the addition MoO₂Br₂(g) + HCOOH(g) → MoO(HCOO)(OH)Br₂(g) was studied in transition-state theory with Eckart tunneling on r²SCAN-D4//ωB97X-D3(BJ) (remark: not checked against measurements; may be far slower at low pressure), where its common logarithm of the high-pressure limiting rate coefficient in cm³ molecule⁻¹ s⁻¹ at 100 °C equals -15.8, its common logarithm of the high-pressure limiting rate coefficient in cm³ molecule⁻¹ s⁻¹ at 200 °C equals -15.6, its common logarithm of the high-pressure limiting rate coefficient in cm³ molecule⁻¹ s⁻¹ at 300 °C equals -15.5 and its common logarithm of the high-pressure limiting rate coefficient in cm³ molecule⁻¹ s⁻¹ at 400 °C equals -15.4.
Within HSE, La on Al's site next to a vacancy of O in α-Al2O3 [R-3c] (charge -1, spin 1/2, about C1 symmetry) is found to have a total spin-up minus spin-down population of the Al atoms of 0.41 electrons, a total spin-up minus spin-down population of the La atoms of 0.34 electrons and a total spin-up minus spin-down population of the O atoms of 0.25 electrons.
Within LAK on r²SCAN geometries, an O atom (bonded to 1 In and 3 Zn; 3.37 Å from the defect) at an O vacancy (charge 0; the missing O was bonded to 3 In; nearest metals In at 1.5 Å, In at 2.2 Å, In at 2.6 Å, In at 3.5 Å and Zn at 3.5 Å) in amorphous 5:1:6 indium-gallium-zinc oxide (remark: such values missed their lab check; a learned potential made the glass; includes a lasting rearrangement of the glass) is found to have a ¹⁷O NMR quadrupolar coupling parameter C_Q of -2.86 MHz.
The etch step (*O)3Si(NH2) + HF(g) + H2O(g) → (*O)3SiF + H2O(g) + NH3(g) (HF replacing NH2, with H2O as the proton's relay) on SiO₂(101) surface in the α-cristobalite phase with a silanol number of 4.9 OH/nm² (single silanols) (1.63 nm² slab model) was studied in transition-state theory on rev-vdW-DF2//r²SCAN+rVV10 (remark: r2SCAN+rVV10 missed its lab check on barriers; a higher saddle may lie on the way; a proton is already shared or passed in the adsorbed state; other bonds change too; the products lie above the transition state), where its decadic logarithm of the barrier-crossing rate constant in s⁻¹ from the adsorbed state at 25 °C equals -0.3, its decadic logarithm of the barrier-crossing rate constant in s⁻¹ from the adsorbed state at 250 °C equals 5.1 and its decadic logarithm of the barrier-crossing rate constant in s⁻¹ from the adsorbed state at 600 °C equals 7.9.